1. orthorhombic SrTaP2Br (Ima2, orthorhombic): PBE DOS within ~0.2 eV of E_F 0.228 states/eV per atom